We ran HSE06 on the (100) surface of CaMgIn (P4/nmm) (8.9 Å film) and found that its calculated VBM–CBM gap is 0.0 eV. We ran PBEsol on the (1 1 0) surface of MnFe4Ni5 (P4/m) (15.6 Å thick) and found that its surface energy γ is 2.9 J/m2.